Simulation summary

Cu adatom on Al-terminated D513 Cu2Al3(0001), surface atoms displaced to the lowest-energy structure found in the as-cut cell by RPBE (remark: not checked against measurements; this form of the face wouldn't be stable in equilibrium) → effective formation energy (against the bulk, stoichiometric crystal at 300 °C) -0.13 eV
MoSi₂ (space group I4/mmm, tetragonal), substitutional Pd on the Mo site at a stacking fault on the (110) plane, fault vector 1/4[1-11] by RPBE on r²SCAN geometries (remark: not checked against measurements) → segregation energy (on the site nearest the fault plane, negative if bound) 0.523 eV, segregation energy (on the lowest site near the fault, negative if bound) -0.059 eV
Si(100)-(2×1), with one OH and one H on each dimer, and every OH on the same side of the row, O atom (in C3H6O2; bonded to H and C) of reacted EtCOOH (inserted into a surface Si-Si bond), coverage 0.85 per nm² by HSE06 ΔSCF on r²SCAN+rVV10 geometries (remark: not checked against measurements; other products may be lower) → core-level O 1s binding-energy shift (relative to O bonded to H and C in gaseous EtCOOH) -2.86 eV
first transition state in the aqueous cleavage of the Ge-Ge bond of GeH(GeH3)2-GeH3 (a cluster model of germanium) by F⁻, 3 further explicit waters, etchant at 1 mol/L, direct path with no adduct; at this point: Ge-F forms and Ge-Ge breaks by B3LYP-D4/C-PCM → Ge-Ge distance (bond to the leaving group) 3.624 Å, magnitude of the imaginary frequency 132 cm-1, Ge-F distance (forming bond) 1.860 Å, angle between the forming bond and the bond to the leaving group 168 degrees
adsorption system of CH₄ on hydroxylated In₂O₃(111) (bixbyite), 3.4 bridging OH nm^-2, non-dissociative adsorption, θ = 0.56 nm⁻² by r²SCAN+rVV10 → net Bader charge on the adsorbate -0.01 e, vacuum level shift on adsorption -0.04 eV
the gas-phase dissociative ionization e⁻ + ZrCpBr3 → ZrCpBr2 + Br⁺ + 2 e⁻ by B2GP-PLYP-D3(BJ)//ωB97X-D3(BJ) (remark: not checked against measurements) → thermochemical threshold energy at 0 K 15.85 eV
electron-induced loss of a singly charged fluorine cation from gas-phase CuHF leaving neutral CuH and 2 free electrons by B2GP-PLYP-D3(BJ)//ωB97X-D3(BJ) (remark: not checked against measurements) → thermochemical threshold energy at 0 K 20.20 eV
zincblende Si₀.₅Ge₀.₅, interstitial carbon (Cᵢ), an ordered alloy, charge +1, C2v symmetry, local vibrational mode: the highest of 4 by r2SCAN meta-GGA → harmonic wavenumber 882 cm-1, harmonic wavenumber (64-site cell, one k-point) 899 cm-1, harmonic wavenumber (¹³C in place of ¹²C at the defect's C) 854 cm-1